Calculated properties

With r²SCAN+D3(BJ), we obtain for monoclinic C<sub>6</sub>H<sub>4</sub>BrNO (P2<sub>1</sub>) (at 1 GPa) (remark: doubtful: two programs disagree under rVV10) a change in volume of -7.918 %.

With vdW-DF3-opt2, we obtain for orthorhombic Zr<sub>2</sub>WReS<sub>8</sub> (Pmm2) a volume of 20 Å³ per atom.

With DFT (r2SCAN), we obtain for Ba3V2O8 (R-3m) (-1% biaxial strain in the (0001) plane) a hole mass (harmonic mean over directions) of 2.270 m_e, an energy relative to the unstrained cell of 1.566 meV/atom and a mean in-plane stress, positive in tension of -1.319 GPa.

Calculations on trigonal B<sub>2</sub>Al<sub>2</sub>NP<sub>3</sub> (P3m1) (+0.5% uniaxial strain along [11-20]) with AM05 yield a calculated band gap of 0.0 eV.

With OFR2, we obtain for VPtS2Se2 (Pm) (on the lattice of TaPtS2Se2) a net moment of 0.2 μB per atom.

Calculations on TaMoAuAl5 (Pmm2) (+1% biaxial strain in the (100) plane) with AM05 yield a volume of 16 Å³ per atom.

With SevenNet-0+D3(BJ) (machine-learned potential), we obtain for monoclinic KSbCl<sub>4</sub> (C2/m) an energy of formation of -1.4 eV per atom.

Calculations on AgCdSbS4 (I-4) with EV93 yield a mean electronic relative permittivity of 5.448 and a long-wavelength refractive index (mean over directions) of 2.334.

Calculations on TiTaFeCo (F-43m) (-1% biaxial strain in the (001) plane) with r²SCAN+SOC yield a density of states within about 0.2 eV of the Fermi level of 0.620 states/eV per atom, a largest spin moment on one atom of 1.330 μB and a largest orbital moment on one atom, in size of 0.055 μB.

With N12, we obtain for Zr3TiSe (Pm-3m) a density of states within about 0.2 eV of the Fermi level of 1.038 states/eV per atom.

With optPBE-vdW, we obtain for rhombohedral La<sub>2</sub>S<sub>2</sub>Te (R3m) an energy of formation of -2.0 eV per atom.

With PET-MAD-S 1.6 (machine-learned potential), we obtain for orthorhombic ordered Cs<sub>0.5</sub>Rb<sub>1.5</sub>PBr<sub>5</sub> (Pmm2) an energy of formation of -1.3 eV per atom.

Calculations on orthorhombic Mo<sub>3</sub>Au<sub>5</sub> (Pmm2) (on the lattice of Mo3Pd5) with WC yield a density of states within about 0.2 eV of the Fermi level of 0.578 states/eV per atom.

With DFT-PBEsol, we obtain for tetragonal ordered Mg<sub>0.25</sub>Cd<sub>0.5</sub>Zn<sub>0.25</sub>S (P-42m) a bulk modulus of 65 GPa.

With HSE03, we obtain for tetragonal VTa<sub>8</sub> (I4/mmm) a volume of 18 Å³ per atom.

Calculations on Sn4Cd4SeSTe6 (P-1) (on the lattice of Sn4Ge4SeSTe6) with DFT (r2SCAN) yield a mean distance to the nearest neighbour of 2.953 Å and a mean distance from the Cd site to its 6 nearest neighbours of 3.023 Å.

With DFT (r2SCAN), we obtain for tetragonal Rh<sub>8</sub>Cu (I4/mmm) (+1.5% shear strain between [001] and [100]) a mean distance to the nearest neighbour of 2.661 Å, a shortest distance from Cu to its first shell of neighbours of 2.674 Å and a longest distance from Cu to its first shell of neighbours of 2.707 Å.

With PET-OMat-S (machine-learned potential), we obtain for tetragonal LaYBi<sub>2</sub> (P4/mmm) an energy of formation of -0.9 eV per atom.

With r²SCAN+D3(BJ), we obtain for orthorhombic CI<sub>2</sub>Se<sub>4</sub> (Pna2<sub>1</sub>) (at 4 GPa) a calculated band gap of 1.3 eV.

With AM05, we obtain for tetragonal Ru<sub>4</sub>AgGa<sub>5</sub> (P4/mmm) a density of states within about 0.2 eV of the Fermi level of 0.611 states/eV per atom.

With DFT-PBEsol, we obtain for ScCu7O12 (Im-3) (+3% biaxial strain in the (110) plane, other dimensions held) a density of states within about 0.4 eV of the Fermi level of 0.500 states/eV per atom, an energy relative to the unstrained cell of 20.18 meV/atom and a mean in-plane stress, positive in tension of 11.76 GPa.

With MGGAC, we obtain for monoclinic ordered Ta<sub>0.25</sub>Nb<sub>0.75</sub>CoP (Pm) a density of states within about 0.4 eV of the Fermi level of 0.674 states/eV per atom.

Calculations on monoclinic InSn<sub>2</sub>Sb<sub>3</sub> (Cm) with MACE-MPA-0 (machine-learned potential) yield a lowest optical phonon at the zone centre (negative if imaginary) of 14.22 cm⁻¹.

Calculations on triclinic manganese hexafluorotitanate (MnTiF<sub>6</sub>) (P-1) (-3% biaxial strain in the (010) plane, other dimensions held) with DFT-PBEsol (remark: doubtful) yield a hole mass (harmonic mean over directions) of 1.618 m_e.